First-principles data

the reaction RhH(PF3)4(g) + 2 SiH3Cl(g) → RhSi(s) + 4 PF3(g) + SiCl2(g) + 7/2 H2(g) by rev-vdW-DF2 (remark: this method missed its lab check, putting depositions too far uphill) → ΔE_rxn (electronic) 1.41 eV, ΔG at 200 °C with each gas at 1 bar -2.62 eV, ΔG at 300 °C with each gas at 1 bar -3.37 eV, ΔG at 400 °C with each gas at 1 bar -4.12 eV
AlSb (F-43m), antiphase boundary on (110), after sliding sideways from the ideal structure, under 2% compressive biaxial strain in the plane, repeated every 31 Å by TASK on r2SCAN geometries (remark: not checked against measurements) → theoretical BGN 0.296 eV, valence-band offset relative to the perfect crystal (positive when the edge is higher) 0.188 eV, conduction band offset relative to the perfect crystal (positive upward) -0.108 eV
the aqueous conversion of [Ca(H2PO4)(H2O)7]⁺ (dodecahedral, singlet, ligand bound by 1 phosphoryl O, protonated at phosphoryl O ×2) to [Ca(H2PO4)(H2O)5]⁺ (octahedral, singlet, ligand bound by 1 phosphoryl O, protonated at phosphoryl O ×2), balanced by liquid water; ligand, in any protonation state: phosphate by r2SCAN-D4/SMD//B3LYP-D4 with no outer waters (remark: not checked against measurements) → standard free energy change ΔG° at 25 °C 5.5 kJ/mol
the reaction Ru(C2H5)Cp(CO)2* → Ru(cyclo[CCHCHCHCH])(C2H5)(CO)2* + H* on Ru(10-11) by harmonic transition-state theory on r2SCAN+rVV10//rev-vdW-DF2 (remark: the same calculation in rev-vdW-DF2 missed its lab check on barriers) → log10 k_fwd (s⁻¹) at 200 °C 12.2, log10 k_fwd (s⁻¹) at 300 °C 12.3, log10 k_fwd (s⁻¹) at 400 °C 12.4, log10 of the reaction probability per gas-surface collision at 300 °C 0.0